Calculated properties

formula & space group & system & method & remark & result \\
\hline
K$_{2}$MgGeSe$_{4}$ & I$\bar{4}$2m & (001) surface, 10.0 Å film & DFT-PBEsol & - & electron affinity 4.66 eV \\
Ni$_{7}$Sn & P$\bar{6}$m2 & - & DFT-r2SCAN & - & electronic DOS in a window of about ±0.4 eV centered on the Fermi energy 1.123 states/eV per atom; spin polarisation of the electronic states near the Fermi level -63.33 %; largest single-site spin moment (m$_{max}$) 0.802 μ_B \\
Nb$_{3}$Ru$_{3}$GeSi$_{2}$ & P$\bar{6}$2m & - & N12 & - & electronic DOS in a window of about ±0.4 eV centered on the Fermi energy 0.743 states/eV per atom \\
Ba$_{3}$Cu$_{3}$Si$_{2}$ & R$\bar{3}$m & neutral missing Ba atom (18-fold site), 32-atom cell, from the pure elements & DFT-r2SCAN & - & E$_{f}$ 0.57 eV \\
ordered MgTe$_{0.5}$S$_{0.5}$ & Cm & - & GW (G₀W₀@r2SCAN) & - & theoretical band gap E$_{g}$ 3.51 eV \\
Ga$_{4}$B$_{3}$P$_{7}$ & Cm & neutral missing P atom (site 2 of 7), 42-atom cell & PBEsol+D3 & - & M$_{tot}$ per cell 0.995 μ_B; largest single-site spin moment (m$_{max}$) 0.070 μ_B \\
Gd3Ni3Al2Ga & Amm2 & - & DFT-r2SCAN & doubtful: it includes the strain energy of another functional's geometry & E$_{f}$ -0.56 eV atom⁻¹ \\
In2Ga2Al2N3AsP2 & P1 & - & DFT-r2SCAN & - & cell volume per atom 17.0 Å3/atom \\
BaCaZn & I4mm & - & PET-OMAD-S (machine-learned potential) & - & elastic modulus C$_{44}$ 12.81 GPa; Poisson's ratio (Hill) 0.217; aggregate compressional wave velocity V$_{P}$ 3.060 km/s; aggregate shear-wave velocity V$_{S}$ 1.839 km/s; Debye temperature Θ$_{D}$ from the average sound velocity 186.4 K \\
CoPd$_{3}$Ni$_{4}$ & C2/m & Fe atom occupying a Co lattice site, 1 in 4 & DFT-PBEsol & - & electronic DOS in a window of about ±0.4 eV centered on the Fermi energy 1.291 states/eV per atom; spin polarisation of the electronic states near the Fermi level -60.33 %; M$_{tot}$ per cell 23.11 μ_B; largest single-site spin moment (m$_{max}$) 3.005 μ_B \\
VMoC & P3m1 & (11$\bar{2}$0) surface, 5.9 Å film & r2SCAN+SOC & doubtful: it includes the strain energy of another functional's geometry & surface energy per unit area 3.49 J m⁻² \\
NbRuP & Pnma & (001) surface, 3.6 Å film & DFT-r2SCAN & - & surface energy per unit area 2.49 J m⁻² \\
Ga$_{5}$N$_{2}$As$_{2}$Sb & Cm & - & OFR2 & doubtful: it includes the strain energy of another functional's geometry & E$_{f}$ -0.18 eV atom⁻¹ \\
YLu$_{2}$Sc$_{3}$Pd$_{6}$ & Immm & - & HSE12s & - & cell volume per atom 19.5 Å3/atom \\
Mo2N & Pmmn & (100) surface, 5.7 Å film & DFT-r2SCAN & - & average nearest-neighbor distance 2.032 Å; film thickness (nucleus to nucleus) 4.517 Å; minimum interatomic distance 1.950 Å \\
AuCuSnBi & P3m1 & (11$\bar{2}$0) surface, 8.7 Å film & DFT-r2SCAN & - & electron work function 4.44 eV \\